First-principles data

| compound | space group | system | functional | remark | result |
|---|---|---|---|---|---|
| restructured a-Si3N4 with NH2 and NH groups after adsorption of 1.7 HCl molecules per nm² | - | removal of one surface atom as NH3(g), 1.16 nm² cell | HSE06//r2SCAN+rVV10 | not checked against measurements; a rebuilt layer, which a real surface needn't reach; an upper bound; one patch of a glass that a learned potential made; the starting surface has a lower form | minimum removal energy over the sites sampled, any ligands coming from the surface 1.36 eV |
| amorphous Ga-Zn-O with Ga:Zn = 1:2 | - | O atom (bonded to 1 Ga and 2 Zn; 3.34 Å from the defect) at an O vacancy (charge 0; the missing O was bonded to 1 Ga and 2 Zn; nearest metals Zn at 1.3 Å, Ga at 1.6 Å, Zn at 1.7 Å, Zn at 3.4 Å and Ga at 3.5 Å) | HSE06 on r2SCAN geometries | such values missed their lab check; a learned potential made the glass | ¹⁷O QCC (C_Q) 5.38 MHz |
| amorphous In-Ga-Zn oxide (In:Ga:Zn = 2:3:1) | - | O atom (bonded to 2 In, 1 Ga and 1 Zn at 1.89 to 2.30 Å), defect-free, quenched sample 3 | LAK on r2SCAN geometries | such values missed their lab check; a learned potential made the glass; the sign means little, as η is near 1 | ¹⁷O QCC (C_Q) -1.55 MHz |
| A-type La2O3 | - | lanthanum-site bismuth (Bi_La), net spin 1 μB at charge -1 and 0 μB at charge -2 | DD-r2SCAN | one charge is never the lowest (negative U); the same atoms are lower as another defect; the host also self-traps holes; such values missed their lab check | vertical emission energy for radiative hole capture at charge state -2 3.05 eV; vertical photoionization energy for hole emission from charge state -1 5.47 eV |
| In vacancy near the interface of Al2O3 on cation-terminated In0.5Ga0.5As(001) | - | 0.3 Å into the In0.5Ga0.5As from interface 2, the lower cation-terminated (001) face of In0.5Ga0.5As against Al2O3, at a site bonded to 2 As + 3 O | HSE06 | one site in one model; one charge is only metastable; includes a wider rearrangement of the stack; not converged with the cell's size; this method missed its lab check; includes rebonding | configuration coordinate displacement ΔQ for the -1/-3 transition 16.8 amu^½ Å |
| free-standing fluorite (Fm-3m) CeO2(111) slab with 5 cation layers | - | with 3 × (O replaced by 2 F) on each face per 51 Å² cell | r2SCAN+rVV10 | not checked against measurements | percentage change from bulk in the separation of cation layers 1 and 2 (labelled from the surface inwards, mean of upper and lower faces) 0.5 %; percentage change from bulk in the separation of cation layers 2 and 3 (labelled from the surface inwards, mean of upper and lower faces) 0.1 % |
| gaseous Mg2(C9H20NSi)4 in the saturated vapor over solid Mg2(C9H20NSi)4 (C9H20NSi has SMILES C[Si](C)(C)[N-]C1CCCCC1) | - | molecular crystal, space group P-1, 1 formula unit per primitive cell | r2SCAN+rVV10//rev-vdW-DF2 | the same calculation in rev-vdW-DF2 missed its lab check on differences between like compounds; melting and decomposition are ignored; a very soft mode may overstate the entropy and pressure | mole fraction at the temperature giving a vapor pressure of 1 Torr 0.020 |
| breaking of the silicon-silicon bond in Si(SiH3)F2-SiH3 (a molecular model of silicon) by the HF2⁻ ion in water | - | 6 further explicit waters, etchant at 1 mol/L, associative path | r2SCAN-D4/SMD//B3LYP-D4 | this method missed its lab check; rough, as its top isn't a saddle; B3LYP-D4 and ωB97M-V disagree, so the saddle may be misplaced | effective activation Gibbs energy at 25 °C (maximum rise above the lowest preceding minimum, reactants included) 47.2 kJ/mol; log10 of the Eyring rate constant per bond (s⁻¹) at 25 °C and 1 M etchant 4.5 |
| the intermediate in the aqueous oxidation of the Si-Si bond of SiH(OH)-Si on an edge of a ten-atom cage cut from silicon and capped with H, as on a (100) face (a cluster model of silicon) by H2O2 with HF | - | 3 further explicit waters, etchant at 1 mol/L, its parts already together, multistep oxidation; at this point: adduct | B3LYP-D4/C-PCM | - | distance between the central Si and the leaving Si 2.364 Å |
| unsupported (100) nanosheet comprising 8 cationic layers of t-HfO2 (P42/nmc) | - | indexed on a 3.6 × 3.6 × 5.2 Å cell, with 1 × (3 O replaced by 2 N) on each face per 37 Å² cell | r2SCAN+rVV10 | not checked against measurements; it may have no barrier to the lower form; only metastable | E − E_min (E_min: lowest energy found for this film) 55 meV per cation |
| the aqueous cleavage of the Si-Ge bond of SiH(OH)2-GeH3 (a cluster model of SiGe) by water (helped by H3PO4) | - | 3 further explicit waters, etchant at 1 mol/L, associative path | ωB97M-V/C-PCM//B3LYP-D4 | this method missed its lab check; the change with temperature is unreliable; ωB97M-V's barriers for Ge and SiGe are far above those from measured etch rates | log10 of the Eyring rate constant per bond (s⁻¹) at 80 °C and 1 M etchant -1.5; log10 of the Eyring rate constant per bond (s⁻¹) at 160 °C and 1 M etchant -0.8 |
| rutile O2Ti | P42/mnm | titanium-site rhodium (Rh_Ti), charge +1, spin 1, about Cs symmetry, nucleus: Ti with 6 O at 1.92 to 2.04 Å, 2.99 Å from the atom with the most spin, mean of 2 alike | DD-PBE0 on HSE06 geometries | not checked against measurements | e²qQ/h of ⁴⁷Ti -21.3 MHz |
| orthorhombic (Pca2_1) Hf0.5Zr0.5O2(001) ferroelectric capacitor with Mo(110) electrodes at zero bias | - | 8 cation planes thick, ordered alloy, bcc Mo strained to fit the film, abrupt single-domain model, polarization counted from cubic fluorite, with Sc in place of all the outermost cations and 1/2 O removed for each outermost cation at its top interface, polarized toward the top interface, at the interface that the polarization points away from | r2SCAN+rVV10 | not checked against measurements; the film became distorted at an interface | height of the first electrode layer above the film's outermost cations 2.76 Å; buckling of the first electrode layer 0.28 Å; net charge of the nearer electrode half by Bader partitioning, normalised to interface area 2.93 e/nm²; mean Bader charge on the outermost oxygen atoms of the film -1.25 e; maximum height of the film's O atoms above its outermost cation plane 1.46 Å |
| wurtzite GaN | P63mc | Au on Ga's site, charge -1, spin 1/2, about C3v symmetry, nucleus: Ga with 4 N at 1.88 to 1.96 Å, 3.21 Å from the atom with the most spin, mean of 6 alike | r2SCAN on HSE06 geometries | the isotropic part lacks core polarization; in a test radical the isotropic part was over 25% off the all-electron value | ⁶⁹Ga isotropic hyperfine coupling -5.72 MHz; ⁶⁹Ga anisotropic hyperfine parameter b (A∥ = a + 2b) 0.36 MHz |
| InGaZnO4 (amorphous) | - | reaction Zn-O + NH3 → Zn-NH2 + H-O of one molecule with one Zn-O bond, at one 1.97 Å bond picked as typical, with the attacked Zn bonded to 5 O, and the leaving O to 1 Ga, 1 Zn and 1 In at angles of 99° and 126° to the bond | r2SCAN on r2SCAN+rVV10 geometries | the same calculation in r2SCAN+rVV10 missed its lab check on reaction energies; a learned potential made the glass; other bonds change too; the search is unsure in glasses with a metal; the attacked bond doesn't fully break | energy of the product minus that of the free molecule plus the empty glass 1.71 eV |
| gas-phase ligand exchange between Ti(CH3CH(CH3)O)4 and Si2H6 yielding TiH(CH3CH(CH3)O)3 and CH3CH(CH3)OSiH2SiH3 | - | - | ωB97X-D3(BJ) | - | molar reaction entropy ΔrS at T = 298 K and p = 1 bar 32.4 J/(mol K); zero-point energy correction to the reaction enthalpy 0.8 kJ/mol |